DFT results

| crystal | space group | theory | result |
|---|---|---|---|
| orthorhombic Au<sub>5</sub>Pd<sub>6</sub>Zr | Cmmm | r²SCAN | elastic stiffness C44 72.0 GPa; elastic stiffness C55 76.2 GPa; elastic stiffness C66 52.9 GPa |
| orthorhombic Al<sub>3</sub>Mo<sub>4</sub>Sc<sub>2</sub>C<sub>3</sub> | Cmcm | r²SCAN | elastic stiffness C11 280 GPa; elastic stiffness C12 82.2 GPa; elastic stiffness C13 117 GPa; elastic stiffness C22 317 GPa; elastic stiffness C23 108 GPa; elastic stiffness C33 311 GPa |